With HSE06 on r2SCAN+rVV10 geometries, we obtain for an unsupported (010) nanosheet comprising 4 cationic layers of orthorhombic Pca21-HfO2 (polar axis c, with 2 H2O taken up on each face per 26 Å² cell) (remark: not checked against measurements; the bare film is only metastable; sensitive to the arrangement of H) a ΔIP vs. bare film (bulk VBM reference, mean of both surfaces) of -0.55 eV.